Simulation summary

Calculations on Rb4Ca3CdCl12 (Im-3m) (+1.5% [001] uniaxial strain) with DFT-LDA yield a strain-induced change in total energy of 1.161 meV atom⁻¹ and a σ (uniaxial, tension positive) of 0.981 GPa.

Calculations on Rb4TiPtBr12 (P-3m1) ((0001) biaxial strain, ε = -1.6%) with DFT (PBEsol) yield a strain-induced change in total energy of 2.344 meV atom⁻¹ and a mean in-plane stress σ_∥ (positive = tensile) of -0.704 GPa.

Calculations on W2PtNi (Pmmm) (+1% biaxial strain in the (001) plane) with PET-OMat-S (machine-learned potential) yield a strain-induced change in total energy of 4.895 meV atom⁻¹ and a mean in-plane stress σ_∥ (positive = tensile) of 5.286 GPa.

With MACE-MPA-0 (machine-learned potential), we obtain for Ba3RhNbO7 (I4mm) ((100) biaxial strain, ε = -1.2%) a strain-induced change in total energy of 3.072 meV atom⁻¹ and a mean in-plane stress σ_∥ (positive = tensile) of -2.694 GPa.

Calculations on Ba2SrCaTi4O12 (I4/mmm) ((110) biaxial strain, ε_∥ = +2%, ε_⊥ = 0) with r²SCAN+rVV10 yield a strain-induced change in total energy of 12.71 meV atom⁻¹ and a mean in-plane stress σ_∥ (positive = tensile) of 7.978 GPa.

With PBE+D3(BJ), we obtain for BiSb3Se2Te4 (Cm) (uniaxial [010] strain of +2.25%, laterally clamped) a strain-induced change in total energy of 3.766 meV atom⁻¹ and a σ (uniaxial, tension positive) of 1.753 GPa.

Calculations on Ca6SnGeO2 (P4/mmm) ((001) biaxial strain, ε = +2.4%) with DFT (PBEsol) yield a strain-induced change in total energy of 9.720 meV atom⁻¹ and a mean in-plane stress σ_∥ (positive = tensile) of 3.020 GPa.

Calculations on MgCd2Hg3Se6 (P3m1) (+1% [1-100] uniaxial strain) with DFT (PBEsol) yield a strain-induced change in total energy of 0.282 meV atom⁻¹ and a σ (uniaxial, tension positive) of 0.377 GPa.

With DFT (PBE), we obtain for NiFe (R-3m) ((0001) biaxial strain, ε = +0.5%) (remark: doubtful) a strain-induced change in total energy of 0.538 meV atom⁻¹.

With GFN1-xTB (tight binding), we obtain for InGaAlP3 (Imm2) ((001) biaxial strain, ε = +2%) a strain-induced change in total energy of 5.181 meV atom⁻¹ and a mean in-plane stress σ_∥ (positive = tensile) of 1.758 GPa.

Calculations on Li2ZrTeO6 (R3) ((0001) biaxial strain, ε = +1.6%) with r²SCAN+D3(BJ)-ATM+SOC yield a strain-induced change in total energy of 3.837 meV atom⁻¹ and a mean in-plane stress σ_∥ (positive = tensile) of 3.531 GPa.

Calculations on cadmium metastannate (C2/m) ((010) biaxial strain, ε_∥ = +2%, ε_⊥ = 0) with DFT-LDA yield a strain-induced change in total energy of 8.369 meV atom⁻¹ and a mean in-plane stress σ_∥ (positive = tensile) of 4.832 GPa.

Calculations on ZrTiN2 (P4/mmm) (-1% [001] uniaxial strain) with MACE-MPA-0 (machine-learned potential) yield a strain-induced change in total energy of 1.493 meV atom⁻¹ and a σ (uniaxial, tension positive) of -4.373 GPa.

Calculations on Cs3KRb2Cl3Br3 (Cmm2) ((010) biaxial strain, ε = +3.6%) with DFT (PBE) yield a strain-induced change in total energy of 5.920 meV atom⁻¹ and a mean in-plane stress σ_∥ (positive = tensile) of 0.701 GPa.

Calculations on TbYNi4 (F-43m) ((001) biaxial strain, ε_∥ = +2%, ε_⊥ = 0) with PET-OMat-S (machine-learned potential) yield a strain-induced change in total energy of 9.448 meV atom⁻¹ and a mean in-plane stress σ_∥ (positive = tensile) of 4.678 GPa.

Calculations on Sn2GeSiO8 (Cmmm) (-0.75% uniaxial strain along [010]) with DFT (PBEsol) yield a strain-induced change in total energy of 0.933 meV atom⁻¹ and a σ (uniaxial, tension positive) of -3.402 GPa.